Computed values

HSE06 (relaxed in HSE06) predicts that oxygen vacancy in low-density amorphous InGaZnO4 (5.24 g/cm³) (168-atom sample no. 1) (remark: a learned potential made the glass; not checked against measurements; the RPA puts such levels lower in energy) has an E_c − E(+2/0), lowest-energy site for each charge state of 0.20 eV.
HSE06-D3(BJ)//r2SCAN+rVV10 predicts that the reaction N-H* + Mo(C6H6)2 → N-Mo(C6H6)(C6H6·H)* on AlN(0001) with θ(NH2) = 0.75 and θ(NH3) = 0.25 per top-layer Al atom (1.00 nm² cell) (remark: r2SCAN+rVV10 missed its lab check on barriers; a lower path may exist; a structure isn't fully relaxed; the polar slab has an unscreened field) has an apparent barrier (transition state vs. separated reactants) of 3.08 eV.
RPBE predicts that a single Ni adatom on Mo(110) (remark: the same calculation in r2SCAN+rVV10 missed its lab check on barriers) has a minimum activation energy for surface diffusion by hopping of 0.380 eV.
r2SCAN+rVV10 gives the reaction AsH3(g) + CH3* → AsH2* + CH4(g) (exchange with a surface group; the molecule's H atom bonds to the surface group's C atom, and the rest of the molecule stays on the surface) at a surface Ga atom at the trench's edge on otherwise adsorbate-free β2(2×4) GaAs(001) (a neighbouring As bears H, 2.55 nm² cell) a transition-state interatomic distance of the H–C bond made in the reaction of 1.40 Å, a transition-state interatomic distance of the As–H bond broken in the reaction of 1.88 Å, a transition-state interatomic distance of the Ga–C bond broken in the reaction of 2.18 Å and a lower bound on the TS imaginary frequency of 1168 cm⁻¹.
harmonic transition-state theory on optB88-vdW//rev-vdW-DF2 gives *IrF5 → *IrF4 + *F over Ir(211) (remark: the same calculation in rev-vdW-DF2 missed its lab check on barriers) a log10 of the forward rate constant in s⁻¹ at 200 °C of 11.7, a log10 of the forward rate constant in s⁻¹ at 300 °C of 11.9, a log10 of the forward rate constant in s⁻¹ at 400 °C of 12.1 and a log10(k_rev/s⁻¹) at 300 °C, per site at unit coverages of 4.2.
optB88-vdW//rev-vdW-DF2 predicts that the step from cyclo[CH(O)CH2CH2CHCHCH2CH2CH]* and O* (initial state) to cyclo[CCH2CH2CH(O)CHCH2CH2CH]* and OH* (final state) on the Ru(0001) facet (remark: the same calculation in rev-vdW-DF2 missed its lab check) has an energy barrier measured from the isolated adsorbed reactants of 1.25 eV.
PW6B95-D3(BJ)//ωB97X-D3(BJ) gives the gas-phase oxidative addition Cu(hfac) + Si2H6 → Cu(SiH3)2(hfac) (hfac: hexafluoroacetylacetonate) (remark: the same calculation in ωB97M-V missed its lab check on activation energies) a ΔH_TS (298 K, singlet, step 2 of 2, vs. separated reactants) of -86.5 kJ mol⁻¹.
DFT-HSE06 predicts that 1T-SnS2 (monolayer, free-standing), defect: Cu adatom (remark: the defect holds the carrier little better than the perfect sheet does; such values missed their lab check) has a (2+/1+) thermodynamic transition level above the valence band edge of -0.50 eV, a (2+/1+) thermodynamic transition level below the conduction band edge of 3.02 eV and an absolute (+2/+1) transition level (vacuum level = 0) of -7.94 eV.
LAK on r2SCAN geometries predicts that a Ga atom (bonded to 4 O at 1.80 to 1.88 Å) in amorphous GaZnO_x (Ga/Zn = 2/1) (defect-free, quenched sample 1) (remark: such values missed their lab check; a learned potential made the glass) has a ⁷¹Ga C_Q of 15.0 MHz.
r2SCAN with semicore states gives an O atom (bonded to 2 In, 1 Ga and 1 Zn at 1.86 to 2.33 Å) in amorphous In-Ga-Zn oxide (In:Ga:Zn = 4:2:3) (defect-free, quenched sample 3) (remark: such values missed their lab check; a learned potential made the glass) a C_Q(¹⁷O) of -2.45 MHz.
transition-state theory with Eckart tunneling on ωB97M-V//ωB97X-D3(BJ) gives the gas-phase reaction Hf(CH3O)3Cp + B(OH)(OSiH3)2 → Hf(OB(OSiH3)2)(CH3O)2Cp + CH3OH (second reactant: a molecular model of boron's hydroxyl; surface modeled: silica) (remark: not checked against measurements; overstated, as the saddle lies below the reactants) a decadic logarithm of the reaction rate constant in cm³ per molecule per second at 100 °C in the high-pressure limit of -15.0, a decadic logarithm of the reaction rate constant in cm³ per molecule per second at 200 °C in the high-pressure limit of -15.5, a decadic logarithm of the reaction rate constant in cm³ per molecule per second at 300 °C in the high-pressure limit of -15.8 and a decadic logarithm of the reaction rate constant in cm³ per molecule per second at 400 °C in the high-pressure limit of -16.0.
rev-vdW-DF2 predicts that S_Rh in Rh(110) (site depth 5.2 Å) (remark: this method missed its lab check on pure metals) has an E_f(S_Rh) referenced to H2S(g) − H2(g) and solid Rh of 0.82 eV.
r2SCAN-D4//ωB97X-D3(BJ) predicts that gaseous RhBr4⁺ (singlet, cation of: rhodium tetrabromide) has a singlet–triplet electronic energy gap (E_T − E_S) of 1.11 eV and a quintet-state electronic energy relative to the singlet state of 1.17 eV.
HSE06 on r2SCAN+rVV10 geometries gives a free-standing (010) film of 6 cation layers cut from polar orthorhombic (Pca21) HfO2 (polar axis c, with 2 H2O taken up on each face per 26 Å² cell) (remark: not checked against measurements; sensitive to the arrangement of H; the k-mesh can miss a band edge) an energy from the valence band maximum to the vacuum level (average of both surfaces) of 8.11 eV, an EA (average of both surfaces) of 1.86 eV and a calculated bandgap energy (counting any surface states) of 6.2 eV.
r2SCAN+rVV10 predicts that the band of the Si-O stretch of OH bonded to Si (mixed with the motion of the slab's own bonds; the higher in wavenumber of 2 such; 2 modes per cell) at the reacting site after the step O-H* + SiMe2(NMe2)2 → O-SiMe(NMe2)2* + CH4 on a-SiO2 terminated by OH at an areal density of 4.1 nm⁻² (1.5 nm² cell) (remark: such values missed their lab check in r2SCAN+rVV10; one small patch, and a learned potential made the glass; the product may have lower forms) has an intensity-weighted mean harmonic frequency of 1005 cm⁻¹ and a harmonic wavenumber with deuterium substituted for hydrogen of 1014 cm⁻¹.
PBE0-D3(BJ)//ωB97X-D3(BJ) gives the gas-phase dissociative ionization e⁻ + TeOCl → TeO + Cl⁺ + 2 e⁻ (remark: not checked against measurements) an E_th (thermochemical, 0 K) of 15.58 eV.
rev-vdW-DF2 on r2SCAN+rVV10 geometries predicts that the reaction Si-CH3 + H2 → Si-H + CH4 of one molecule with one Si-CH3 bond in OSG (SiCOH) with two methyl groups per three Si atoms (modeled as Si27C18O45H54) (at one 1.83 Å bond picked for a low transition state, with the attacked Si bonded to 3 O and 1 C, and the leaving C to 3 H and 1 Si at angles of 110°, 111° and 113° to the bond) (remark: the same calculation in r2SCAN+rVV10 missed its lab check on reaction energies; the glass is a bond-switching model) has a reaction energy (relative to the gas-phase molecule and pristine glass, by-product in the gas phase, negative if exothermic) of -0.06 eV.
LC-ωPBE-D3(BJ)/SMD//B3LYP-D4 predicts that the wet-etch step in which aqueous H2O2 breaks the Si-O bond of the SiO2 cluster model Si(OH)2F-OSi(OH)3 while keeping its own O-O bond (3 further explicit waters, etchant at 1 mol/L, associative path) (remark: this method missed its lab check) has a ΔG of the product complex vs. separated reactants (25 °C) of 50.7 kJ mol⁻¹.
harmonic transition-state theory on r2SCAN+rVV10//rev-vdW-DF2 predicts that the dissociation of adsorbed MoF into adsorbed Mo and F on Si-terminated tetragonal MoSi2(112) (remark: the same calculation in rev-vdW-DF2 missed its lab check on barriers) has a log10 of the forward rate constant in s⁻¹ at 200 °C of 5.7, a log10 of the forward rate constant in s⁻¹ at 300 °C of 6.8, a log10 of the forward rate constant in s⁻¹ at 400 °C of 7.6 and a log10(k_rev/s⁻¹) at 300 °C, per site at unit coverages of 7.4.
r2SCAN+rVV10//rev-vdW-DF2 gives N(CH3)2 on the mixed hafnium/nitrogen-terminated HfN (100) surface (remark: the same calculation in rev-vdW-DF2 missed its lab check; the program warned about an electronic state) a formation energy taking CH4(g), NH3(g) and H2(g) as reference states of 0.60 eV.
r2SCAN+rVV10 predicts that the layered Ruddlesden-Popper perovskite Sr3Ti2O7 ((001) film clamped to the lattice of SrVO3, space group Ccce, the ideal Ruddlesden-Popper cell's axes a ≤ b) (remark: not checked against measurements) has a cell parameter a of 3.818 Å, a b lattice parameter of 3.818 Å, a c lattice parameter of 20.572 Å, a formula-unit volume of 149.97 Å³ and an average cation–anion–cation bond angle between linked octahedra of 175.5 deg.
HISS gives a V_Si-O_C pair in 4H-SiC (on the hexagonal site of C and the quasi-cubic site of Si, net spin 2 μB at charge 0 and 1 μB at charge -1) (remark: from an extrapolated curve; such barriers missed their lab check, and real ones can be far lower) a classical electron-capture energy barrier from the crossing of the configuration-coordinate curves, initial charge 0 of 0.56 eV.
PBEsol + Landauer transport predicts that the Σ29 (423)[11-2] symmetric tilt grain boundary in fcc Au (remark: the same calculation in r2SCAN missed its lab check) has an areal resistance of 0.328 fΩ m², a mean electron reflection probability of 22.0 % and a Landauer conductance per unit cross-sectional area of 0.6719 ×10¹⁵ S/m².
transition-state theory on HSE06-D3(BJ)//r2SCAN+rVV10 gives the reaction MoCl5 → MoCl4* + Cl* at a full inhibitor layer of benzenethiol (bound by PhSH + OH* → C6H5S* + H2O; 2.7 per nm²), less one molecule per cell, on a-Al2O3 with an OH site density of 7.2 sites/nm² (1.11 nm² cell, gas at 10 Pa) (remark: not checked against measurements; its electronic state is in doubt; one patch of a glass that a learned potential made; the product can fall back, so it assumes a further step that takes 1 s; the slab has a lower form; with estimated vibrations) a log10 of the site-normalized net reaction rate in s⁻¹ at 250 °C, with competing channels neglected of -3.5, a log10 of the site-normalized net reaction rate in s⁻¹ at 400 °C, with competing channels neglected of -4.5 and a log10 of the site-normalized net reaction rate in s⁻¹ at 550 °C, with competing channels neglected of -6.2.